| crystal | symmetry | case | functional | remark | average v_F [10⁵ m/s] |
|---|---|---|---|---|---|
| CdSe | Fm-3m | - | PBEsol | - | 4.415 |
| nickeline (nickel monoarsenide) | P63/mmc, #194 | relaxed from P63/mmc | PBEsol | doubtful | 5.227 |
| In2 N1 P1 | P-6m2, #187 | - | rVV10 | - | 2.237 |
| Ca1 Cu1 O1 S1 | Pmmm, #47 | 5 GPa | PBE | - | 5.951 |